Computed values

formula; symmetry; case; functional; remark; specific surface energy [J/m²]
In2Ga2AlP5; R3m; (11-20)-oriented surface, film thickness 4.0 Å; DFT (LDA); doubtful: it includes the strain energy of another functional's geometry; 0.75
Ga3Al2As4Sb; Imm2; (010)-oriented surface, film thickness 8.3 Å; DFT-PBEsol; doubtful: it includes the strain energy of another functional's geometry; 0.69
GaVC2; P3m1; (11-20)-oriented surface, film thickness 5.1 Å; DFT-PBE; doubtful: it includes the strain energy of another functional's geometry; 1.34
α-gallia; -; (0001)-oriented surface, film thickness 4.5 Å; PET-MAD-S 1.6 (machine-learned potential); -; 1.27
BaNiS2; P4/nmm; (100) surface, 8.7 Å film; DFT-PBEsol; -; 0.72
rhombohedral lanthanum oxide fluoride; -; (11-20)-oriented surface, film thickness 6.0 Å; WC; -; 1.03
geikielite (magnesium metatitanate); -; (0001)-oriented surface, film thickness 9.4 Å; DFT-r2SCAN; -; 2.13
NaTl; Fd-3m; (001) surface, 9.6 Å film; r2SCAN+SOC; doubtful: it includes the strain energy of another functional's geometry; 0.44
CuO; P63mc; (10-10) surface, 5.3 Å film; DFT-PBEsol; -; 0.47
BaPI; Cc; (010)-oriented surface, film thickness 7.6 Å; DFT-PBE; doubtful: the cells may differ in a second way, such as a distortion that only some of them made, so their differences needn't come from the stated change; -0.35
WSiC2; P63mc; (10-10)-oriented surface, film thickness 5.4 Å; PET-MAD-S 1.6 (machine-learned potential); -; 2.05
rutile-type chromium(IV) oxide; -; (001)-oriented surface, film thickness 7.2 Å; MACE-MPA-0 (machine-learned potential); -; 1.39